We ran r2SCAN on V_O near the nitrided SiO2/polar-face 4H-SiC interface (2.3 Å into the amorphous SiO2 from interface 2, the C face, (000-1), of 4H-SiC against nitrided SiO2, at a site bonded to 2 Si) (remark: one site in one model; shallow levels aren't counted) and found that its stable charge with the Fermi level at the VBM of 4H-SiC is 2 e and its stable charge with the Fermi level at the CBM of 4H-SiC is 0.00 e.

We ran HISS on an interface-adjacent O vacancy in the Al2O3/4H-SiC(0001) heterostructure (2.9 Å into the amorphous Al2O3 from interface 1, the Si face, (0001), of 4H-SiC against Al2O3, at a site bonded to 3 Al) (remark: one site in one model; shallow levels aren't counted; includes a wider rearrangement of the stack; a lower structure may be missing) and found that its stable charge with the Fermi level at the VBM of 4H-SiC is 2 e and its stable charge with the Fermi level at the CBM of 4H-SiC is 0.00 e.